Within DFT-r2SCAN, Bi1 Cu2 O6 P1 (Pnma) (element: O) is found to have a mean screening shift of O 1s of 1.58 eV.

Pb2Fe2Si2O9 (Pbcn) (element: O) was studied in DFT-r2SCAN, where its mean screening shift of O 1s equals 1.57 eV.

Within DFT-r2SCAN, Ba2 Fe2 Ge1 O7 (P2_1) (element: O) is found to have a mean screening shift of O 1s of 1.44 eV.

Ba8 Fe7 Ga1 O28 Si4 (P1) was studied in DFT-r2SCAN, where its mean screening shift of O 1s equals 1.71 eV.

Within DFT-r2SCAN, Bi2InO6 (P42/mnm) (element: O) is found to have a mean screening shift of O 1s of 0.02 eV.

Au1 Ba6 In7 O16 (I-42d) was studied in DFT-r2SCAN, where its mean screening shift of O 1s equals 1.39 eV.

Au2 Ba1 O4 (I4_1/a) was studied in DFT-r2SCAN, where its mean screening shift of O 1s equals 0.72 eV.